formula	system	theory	rise of the MgCl (at 68.51 fs) [Å]	rise of the MgCl (at 85.85 fs) [Å]	rise of the MgCl (at 106.07 fs) [Å]	rise of the MgCl (at 135.38 fs) [Å]
MgO(100) after 0.7 per nm² O-to-2 Cl replacements on the bare surface	recoil ejection of MgCl from the surface, kick along the outward normal to the group MgCl as a whole with ligands that it shared with its neighbours, which has 4 Mg-O and 3 Cl-Mg bonds to the surface and whose Mg lies 2.45 Å below the highest atom, 1.41 nm² cell at 0 K, one trajectory after a recoil of 15.18 eV	r2SCAN molecular dynamics	3.53	4.03	4.50	5.02